Calculations on GeSSeSn [R3m, #160] with RPBE yield an atomic volume of 26.5 Å³ per atom. With GGA-PBE, we obtain for AlNi [P4/mmm, #123] (keeping the NiZn lattice) a magnetic moment per atom of 0.00 Bohr magnetons per atom.